formula, space group, theory, density of states within about 0.4 eV of the Fermi energy [states/eV per atom], degree of spin polarisation around EF [%], maximum local spin moment [μB]
Cr1 Mg6 Mn1 O8, "P4/mmm, No. 123", r2SCAN meta-GGA, 0.092, 19.06, 4.317